Simulation summary

Compound, Case, Functional, Remark, Zr-91 spin-dipolar hyperfine constant A_dip (A∥ = A_iso + 2A_dip) [MHz]
monoclinic ZrO2, "Nb_Zr-F_i, charge -1, spin 1/2, about C1 symmetry, nucleus: Zr with 7 O at 2.06 to 2.24 Å, 3.42 Å from the atom with the most spin", PBEsol on HSE06 geometries, hardly checked against measurements for such a metal; the isotropic part lacks core polarization, 0.66